Computed values

Crystal  Case  Method  Remark  Result
β-phase Si$_3$N$_4$(0001) covered by 6.0 OH and 6.0 NH per nm²  reaction O-H* + Mo(NMe2)4 → O-Mo(NMe2)3* + HNMe2 (Mo(NMe2)4 = tetrakis(dimethylamido)molybdenum), 1.50 nm² surface unit cell, gas-phase pressure of 10 Pa  transition-state theory on HSE06-D3(BJ)//r2SCAN+rVV10  r2SCAN+rVV10 missed its lab check on sticking probabilities; from a constrained structure, not a true saddle; the slab has a lower form; with estimated vibrations  Arrhenius activation energy of the reaction from the adsorbed state at 250 °C 0.55 eV; log10 of the surface reaction rate constant relative to the adsorbed state, k in s⁻¹, T = 250 °C 4.6; log10 of the reaction probability at 250 °C -4.8
amorphous SiO2 with 4.1 OH per nm²  reaction O-H* + HfCp(OMe)3 → O-Hf(C5H5)(OMe)2* + MeOH (HfCp(OMe)3 = (cyclopentadienyl)trimethoxohafnium) at a full inhibitor layer of bis(dimethylamino)dimethylsilane (bound by SiMe2(NMe2)2 + H* → SiC4H12N* + C2H7N; 2.1 per nm²), 1.45 nm² cell, gas at 10 Pa  transition-state theory on ωB97M-V//r2SCAN+rVV10  not checked against measurements; one patch of a glass that a learned potential made; the slab has a lower form; with estimated vibrations  Arrhenius activation energy of the reaction from the adsorbed state at 250 °C 0.58 eV; log10 of the surface reaction rate constant relative to the adsorbed state, k in s⁻¹, T = 250 °C 2.8; log10 of the rate constant of the reverse reaction in s⁻¹ at 250 °C 6.0; log10 of the reaction probability at 250 °C -7.7